TlAlI4 (space group P2_1/c) was studied in r2SCAN+rVV10 shifted to the HSE06 gap, where its refractive index at long wavelengths equals 2.08, its electronic permittivity equals 4.34, its refractive index at 589 nm equals 2.17, its birefringence at long wavelengths equals 0.016, its birefringence at 589 nm equals 0.020 and its Abbe number equals 18.
Ag3NbSe2S2 (space group Cmm2) was studied in r2SCAN+rVV10 shifted to the HSE06 gap, where its refractive index at long wavelengths equals 2.43, its electronic permittivity equals 5.91, its refractive index at 589 nm equals 2.66, its birefringence at long wavelengths equals 0.018, its birefringence at 589 nm equals 0.037 and its onset of direct absorption at 1 per μm equals 2.72 eV.